We ran r2SCAN on a neutral Pd-on-Bi antisite (11-fold site) in Pd5Bi2 (space group P-1) (28-atom cell, Bi-rich) and found that its E_f is 1.4 eV.

When Ba3SrO8 (space group Immm) is calculated with PBEsol, the mean atomic volume is 15 Å³/atom.

We ran LDA on V3Se2S2 (space group Cm) and found that its total magnetic moment per atom is 0.3 μB per atom.

We ran HSE06 on a neutral N vacancy in Sr2PtAuN (space group P4/mmm) (30-atom cell) and found that its density of states within about 0.4 eV of the Fermi energy is 0.335 states/eV per atom.

When Cu2HgGeS3Te(010) surface (space group Cm) (d_slab = 4.0 Å) is calculated with rev-vdW-DF2, the VBM depth below vacuum is 5.8 eV.

When Ca2Ni2GaC(100) surface (space group Immm) (d_slab = 6.0 Å) is calculated with r²SCAN+rVV10, the γ_surf is 1.6 J m⁻².

When a manganese substitutional on germanium in dinickel germanide (Ni2Ge) (space group P6_3/mmc) (25% Mn doping) is calculated with HSE06, the maximum atom-resolved spin moment is 4.019 μB.

When Sc6In2N (space group Fm-3m) is calculated with PBEsol, the lowest ω_opt(Γ) (< 0 if imaginary) is 106.6 1/cm.